First-principles data

## InGaZnO4 in a low-density amorphous state at 5.53 g/cm³, In atom (bonded to 6 O; 3.75 Å from the defect) at an O vacancy holding one H (charge +1; as H on metal; the missing O was bonded to 1 In and 2 Zn; nearest metals Zn at 1.5 Å, Zn at 1.6 Å, In at 2.5 Å, Ga at 2.9 Å and Zn at 3.4 Å)
LAK on r²SCAN geometries results
remark: such values missed their lab check, which had only other elements; a learned potential made the glass
quadrupole coupling C_Q of ¹¹⁵In: -170 MHz